Calculations on KAgBr2 in P-3m1 (at 3 GPa) with PBE+D3(BJ) yield a theoretical smallest direct gap of 2.327 eV. Calculations on orthorhombic GaB₅As₆ in Pmm2 (-1% uniaxial strain along [001]) with DFT (LDA) yield a theoretical smallest direct gap of 0.302 eV. With DFT-HSE06, we obtain for an atomically thin sheet of Bi₂SeTe₂ a theoretical smallest direct gap of 1.734 eV. Calculations on rhombohedral Ag₂MgC₂O₆ in R3̄ with DFT-HSE06 yield a theoretical smallest direct gap of 3.532 eV.